crystal, symmetry, system, theory, result, experiment
Sr₇Pa₄HfF₄₄, P1, -, hybrid DFT (HSE06), calculated band gap 3.93 eV, -
BiCo₂O₆, P3̄1m, -, the RPA on formation and cohesion (on r2SCAN's orbitals), cohesive energy by the RPA 3.85 eV per atom, -
shandite-type Pd₃Pb₂Se₂, -, -, DFT (r2SCAN), volume 21.7 Å³/atom, -
Li₂ThTe₃, C2/m, -, r2SCAN+rVV10, energy of formation -1.30 eV/atom, -
NiCu2, P-3m1, -, DFT (PBEsol), net moment 0.00 μB/atom, -
beta-WB, Cmcm, dilute P solute, DFT (r2SCAN), heat of solution of P 1.94 eV; heat of solution of P at saturation 2.72 eV; change of volume by one atom of P 6.4 Å³, -
HoAgTe₂, P4̄2₁m, -, hybrid DFT (HSE06), volume 29.5 Å³/atom, -
CaBi₂Se₄, R3̄m, -, hybrid DFT (HSE06), calculated least direct gap 1.17 eV, -
CuPt-type In₀.₅Ga₀.₅P, -, -, DD-r2SCANH with spin-orbit coupling, calculated band gap 1.55 eV, "band gap = 1.85 eV (CuPt-ordered, 298 K, ordered alloy, smallest gap observed)"
LiCeCu2As2, P-3m1, -, DFT (r2SCAN), share of the equilibrium shape on {0001} 16.6 %, -
(001) Ta₂V₃Si₃ surface, Ibam, -, DFT (r2SCAN), surface energy 2.44 J/m2, -
Cs₄InI₅, R3̄m, -, r2SCAN+rVV10, volume 44.6 Å³/atom, -
(015) MnFe₄ surface, Fmmm, -, DFT (r2SCAN), work function 3.74 eV, -
Zr3P, P42/n, (110) surface, DFT (PBEsol), surface energy 1.91 J/m2, -
(411) Al₈Ge surface, I4/mmm, -, DFT (r2SCAN), work function 4.21 eV, -
Mn₃(BO₃)₂, Pnnm, -, hybrid DFT (HSE06), calculated least direct gap 4.27 eV; density 4.09 g/cm³; energy above competing phases -6 meV/atom, "density = 4.09 g/cm³ (jimboite, calculated from cell, X-ray)"